Computed values

Fe₄IrAl₅, (110)-cut slab, thickness of about 8 Å, with substitution of the outermost Al by Ga; HSE06; density of states N(E) averaged over approximately EF ± 0.2 eV: 0.238 states/eV per atom; spin polarization P close to the Fermi level: 15.34 %; largest local magnetic moment (spin contribution): 2.924 μ_B
hexagonal MnNiSn in #194, (112̄0) surface plane, slab thickness = 8.6 Å; rMS-RPBEl; density of states N(E) averaged over approximately EF ± 0.2 eV: 0.577 states/eV per atom; spin polarization P close to the Fermi level: -28.35 %; largest local magnetic moment (spin contribution): 3.975 μ_B
hexagonal GdPdSb in #186, (101̄0) surface plane, slab thickness = 15.8 Å; BEEF-vdW; density of states N(E) averaged over approximately EF ± 0.2 eV: 0.441 states/eV per atom; spin polarization P close to the Fermi level: -25.92 %; largest local magnetic moment (spin contribution): 6.773 μ_B
CrZn4, (110) film, about 13 Å thick ({210} on the underlying cubic axes), with Cd for the outermost Zn; HSE06; density of states N(E) averaged over approximately EF ± 0.2 eV: 0.260 states/eV per atom; spin polarization P close to the Fermi level: -2.92 %
hexagonal V₄ZnC₂S in #187, (112̄0) surface plane, slab thickness = 4.5 Å; PBEsol; density of states N(E) averaged over approximately EF ± 0.2 eV: 0.710 states/eV per atom
orthorhombic FeCoSi in #62, (010) surface plane, slab thickness = 3.7 Å; vdW-DF2; density of states N(E) averaged over approximately EF ± 0.2 eV: 1.084 states/eV per atom; spin polarization P close to the Fermi level: -42.29 %; largest local magnetic moment (spin contribution): 2.178 μ_B
orthorhombic La₂Sb in #62, (001) surface plane, slab thickness = 10.5 Å; PBEsol; density of states N(E) averaged over approximately EF ± 0.2 eV: 1.264 states/eV per atom
rhombohedral CaPtAl₂ in #160, (112̄0) surface plane, slab thickness = 6.5 Å; PBEsol; density of states N(E) averaged over approximately EF ± 0.2 eV: 0.614 states/eV per atom
rhombohedral MgYRh₄Sb₂ in #166, (112̄0) surface plane, slab thickness = 8.9 Å; HSE06; density of states N(E) averaged over approximately EF ± 0.2 eV: 0.375 states/eV per atom
tetragonal Mo₂IrNiGe₂ in #115, (001) surface plane, slab thickness = 6.3 Å; r²SCAN; density of states N(E) averaged over approximately EF ± 0.2 eV: 0.604 states/eV per atom; spin polarization P close to the Fermi level: 35.17 %; largest local magnetic moment (spin contribution): 0.980 μ_B
Ba2Cu3Se2O2 in I4/mmm; HSE06; density of states N(E) averaged over approximately EF ± 0.2 eV: 0.183 states/eV per atom
Ga5NAs4 in Imm2; r²SCAN; density of states N(E) averaged over approximately EF ± 0.2 eV: 0.013 states/eV per atom
tetragonal Nb₅IrRh₄ in #123; PBEsol; density of states N(E) averaged over approximately EF ± 0.2 eV: 0.814 states/eV per atom
Ti2MoAl3 in Cmmm; v2-sregTM; density of states N(E) averaged over approximately EF ± 0.2 eV: 0.695 states/eV per atom
CuSnSb2 in I-42d, (110) surface, 10.9 Å film; HSE06; density of states N(E) averaged over approximately EF ± 0.2 eV: 0.246 states/eV per atom
Ca₃Mg₃In₂Ga, (101̄0)-cut slab, slab thickness of about 14 Å, indexed in the ordered cell, Ca atoms nearest the surface replaced with Sr; HISS (remark: doubtful); density of states N(E) averaged over approximately EF ± 0.2 eV: 0.455 states/eV per atom
tetragonal TaRh in #129, (001) surface plane, slab thickness = 6.0 Å; HSE06 (remark: doubtful); density of states N(E) averaged over approximately EF ± 0.2 eV: 0.680 states/eV per atom
trigonal RhCo in #164; HSE06 (remark: doubtful: the cells may be in different spin or electronic states, so their differences needn't come from the stated change); density of states N(E) averaged over approximately EF ± 0.2 eV: 0.510 states/eV per atom; spin polarization P close to the Fermi level: -20.04 %; largest local magnetic moment (spin contribution): 2.192 μ_B
NbMoS2Se2 in Cm, sheet, 1 layer; HSE06+D3(BJ); density of states N(E) averaged over approximately EF ± 0.2 eV: 0.326 states/eV per atom
VNi₅, (110)-cut slab, parent-cubic {311} orientation, thickness of about 9 Å, with replacement of the outermost nickel by cobalt; r²SCAN (remark: doubtful); density of states N(E) averaged over approximately EF ± 0.2 eV: 0.887 states/eV per atom; spin polarization P close to the Fermi level: -39.61 %; largest local magnetic moment (spin contribution): 2.029 μ_B
trigonal Zr₃Ta₂AlC₂ in #156, (112̄0) surface plane, slab thickness = 7.9 Å; PBEsol; density of states N(E) averaged over approximately EF ± 0.2 eV: 0.725 states/eV per atom
MgPt5Al2 in I4/mmm, (100) surface, 10.0 Å film; PBEsol; density of states N(E) averaged over approximately EF ± 0.2 eV: 0.477 states/eV per atom
Zr2BiO2 in I4/mmm; rMS-RPBEl; density of states N(E) averaged over approximately EF ± 0.2 eV: 0.295 states/eV per atom
tetragonal V₄Ru₃Co in #123, (110) surface plane, slab thickness = 8.4 Å; r²SCAN (remark: doubtful); density of states N(E) averaged over approximately EF ± 0.2 eV: 0.802 states/eV per atom; spin polarization P close to the Fermi level: 7.87 %; largest local magnetic moment (spin contribution): 1.631 μ_B
Ti₂WSi₂, (101)-cut slab, slab thickness of about 11 Å, indexed in the ordered cell, Ti atoms nearest the surface replaced with Hf; r²SCAN; density of states N(E) averaged over approximately EF ± 0.2 eV: 0.449 states/eV per atom
orthorhombic Y₂Ni₃ in #64; MS1; density of states N(E) averaged over approximately EF ± 0.2 eV: 0.664 states/eV per atom
CaLa₂Pd, (100)-cut slab, slab thickness of about 11 Å, indexed in the ordered cell, Ca atoms nearest the surface replaced with Mg; PBEsol; density of states N(E) averaged over approximately EF ± 0.2 eV: 1.142 states/eV per atom
tetragonal NbNi₂ in #139, (001) surface plane, slab thickness = 11.7 Å; r2SCAN+rVV10 (remark: doubtful: the average over energy may be far from the value at the Fermi level itself, and can even change the other way); density of states N(E) averaged over approximately EF ± 0.2 eV: 0.733 states/eV per atom
tetragonal CaCoSb₂ in #129, (101) surface plane, slab thickness = 7.8 Å; HSE06; density of states N(E) averaged over approximately EF ± 0.2 eV: 0.255 states/eV per atom; spin polarization P close to the Fermi level: 55.52 %; largest local magnetic moment (spin contribution): 2.197 μ_B
tetragonal FePt₄Pd in #123; r²SCAN; density of states N(E) averaged over approximately EF ± 0.2 eV: 1.119 states/eV per atom; spin polarization P close to the Fermi level: -14.20 %; largest local magnetic moment (spin contribution): 3.271 μ_B
hexagonal TiMoAlC in #186, (112̄0) surface plane, slab thickness = 6.0 Å; PBEsol; density of states N(E) averaged over approximately EF ± 0.2 eV: 0.670 states/eV per atom
Sc₆SiSe₅, (010)-cut slab, around 12 Å thick, {110} surface in the parent cubic setting; LDA; density of states N(E) averaged over approximately EF ± 0.2 eV: 0.618 states/eV per atom